Simulation summary

| formula | space group | case | functional | remark | result |
|---|---|---|---|---|---|
| trigonal RbLi2H3 | P-3m1 | substitutional magnesium on the lithium site, 1 out of 8 | GGA-PBEsol | doubtful: it includes the strain energy of another functional's geometry | substitution energy E_sub 0.83 eV |
| monoclinic Sc3In2N5 | C2/m | neutral oxygen interstitial, relative to the pure elements, supercell of 30 atoms | MACE-MPA-0+D3(BJ) (machine-learned potential) | - | formation enthalpy 1.01 eV |
| trigonal Ta3Nb3CN2 | P3 | - | PET-MAD-S 1.6 (machine-learned potential) | - | bulk modulus K 227 GPa |
| Ta2BP | R-3m | (11-20) surface, 6.7 Å film | revPBE | - | DOS near EF (about ±0.2 eV) 0.497 states/eV per atom |
| Pd2PtNi12 | C2/m | - | GGA-PBE | - | average bond length from Pd to its 12 closest atoms 2.631 Å; average bond length from Pt to its 12 closest atoms 2.626 Å |
| HfZrC2 | P4/mmm | - | GGA-PBEsol | - | DOS near EF (about ±0.2 eV) 0.143 states/eV per atom |
| orthorhombic Sn2SSe | Amm2 | 2D slab, 1L | HSE06@PBE | doubtful | electron affinity 3.03 eV |
| Ge2SbAlS5 | P3m1 | sheet, 1 layer | LDA | doubtful | VBM depth below vacuum 5.14 eV |
| tetragonal Ba2TiRuO6 | P4/mmm | substitutional niobium on the titanium site, 1 out of 4 | r²SCAN | doubtful: it includes the strain energy of another functional's geometry | substitution energy E_sub 0.27 eV |
| monoclinic W2Mo2SeTe7 | Pm | neutral tungsten vacancy defect (next to 2 Se, 4 Te and 2 W), periodic cell with 24 atoms | r²SCAN+rVV10 | - | DOS near EF (about ±0.4 eV) 0.426 states/eV per atom |
| antifluorite Na2Se | Fm-3m | substitutional cadmium on the sodium site, 1 out of 32 | GGA-PBE | doubtful: the moment doesn't fit the electron count, so bands are partly filled on this k-mesh | net spin magnetisation per cell 0.750 μB; largest on-site spin moment 0.139 μB |
| Al7P2As5 | R3m | neutral P vacancy (site 1 of 2), 56-atom cell | r²SCAN | - | average outward displacement of the defect's nearest neighbors -0.145 Å; largest host-atom relaxation distance 0.477 Å |